Computed values

CoAg₂Cu₃ (P3m1, #156) / MACE-MPA-0 (machine-learned potential) (remark: without LO-TO splitting) / highest-frequency Γ mode without LO–TO splitting: 210 1/cm
C₆H₆F₈O₆ (C2/c, #15), at 4 GPa / rVV10 (remark: doubtful) / effective mass of electrons: 3.17 m0
TiInBr6 (R-3) / r2SCAN meta-GGA / electronic DOS in a window of about ±0.2 eV centered on the Fermi energy: 0.345 states/eV per atom / G_VRH: 17.67 GPa / Hill Young's modulus EH: 42.74 GPa / elastic stiffness coefficient c11: 42.83 GPa / elastic stiffness coefficient c12: 8.01 GPa / elastic stiffness coefficient c13: 17.24 GPa
CuGeF₆ (P-1, #2) / r2SCAN meta-GGA / formation energy per atom: -2.34 eV per atom